formula, case, method, remark, total adsorption energy of the two co-adsorbed reactants (negative for exothermic adsorption) [eV], energy of reaction for infinitely separated reactants and products [eV], energy change on forming the adsorbed products from the separated reactants [eV], combined desorption energy of the two volatile products [eV]
amorphous SiO2 with 1.4 × 10¹⁴ free OH groups/cm², "etch step (*O)3Si(OH) + HF(g) + H2O(g) → (*O)3SiF + H2O(g) + H2O(g) (HF replacing OH, with H2O as the proton's relay), at the silicon atom originally bound to oxygen at 1.62, 1.63, 1.65 and 1.66 Å, with the 1.62 Å bond being cleaved, 1.45 nm² slab model", RPBE//r2SCAN+rVV10, "not checked against measurements; one patch of a glass that a learned potential made; one site of one small amorphous model; the surface is metastable, as it has a lower form", -0.62, -0.44, -0.51, 0.07